DFT results

Formula	Space group	Method	Result
Pa2CrZnO8	C2/m	r²SCAN	number of 3d electrons per zinc atom in filled states 9.9; zinc 3d band centre (filled states only, valence band top at zero) -5.36 eV; number of 3d electrons per chromium atom in filled states 3.9; chromium 3d band centre (filled states only, valence band top at zero) -2.82 eV; number of 6d electrons per protactinium atom in filled states 1.6; protactinium 6d band centre (filled states only, valence band top at zero) -3.87 eV
ZnLuKS3	Cmcm	r²SCAN	ΔE(VB1–VB2) 0.03 eV
NiP3O9	P-1	HSE	computed band gap 1.57 eV
IrPSeS3	C2/m	r2SCAN+rVV10	single-crystal elastic constant C46 2.3 GPa
MgKP	P4/nmm	r2SCAN shifted to the HSE06 gap	refractive index at 589 nm (E ⊥ c) 2.65; refractive index along the c axis at 589 nm 2.60
IrCoYB2	I-4m2	r²SCAN	electronic DOS at the Fermi energy 0.29 per eV per atom
PdNiLaSb2	P4/nmm	r²SCAN	La 5d partial density of states at the Fermi level per eV per La atom 0.53; La 4f partial density of states at the Fermi level per eV per La atom 0.090; Ni 3d partial density of states at the Fermi level per eV per Ni atom 0.58; Pd 4d partial density of states at the Fermi level per eV per Pd atom 0.22; Sb 5s partial density of states at the Fermi level per eV per Sb atom 0.035; Sb 5p partial density of states at the Fermi level per eV per Sb atom 0.31
NpMgSr2S5	Cmc21	r²SCAN	⟨q_Bader⟩(Sr) 1.56 e; ⟨q_Bader⟩(Mg) 1.68 e; ⟨q_Bader⟩(Np) 2.04 e; ⟨q_Bader⟩(S) -1.37 e
In4Ag4Ca3	Immm	r²SCAN	width of the hyperbolic frequency range 0.00 eV; average imaginary part of the interband relative permittivity (800–2500 nm) 35
Na2Se·5H2O	Cmcm	r2SCAN+rVV10 shifted to the HSE06 gap	refractive index in the long-wavelength limit 1.66; optical dielectric constant 2.75; n at 589 nm 1.69; birefringence in the long-wavelength limit 0.055; birefringence at 589 nm 0.063; reciprocal dispersive power 26
Ga4ZnRh5	P4/mmm	r²SCAN	volume-normalized absorption cross section of a small nanosphere in water (400–700 nm) 15 μm²/μm³; volume-normalized absorption cross section of a small nanosphere in water (700–1350 nm) 6.5 μm²/μm³
AgCuCa	P-6m2	r²SCAN	width of the hyperbolic frequency range 0.24 eV; average imaginary part of the interband relative permittivity (800–2500 nm) 12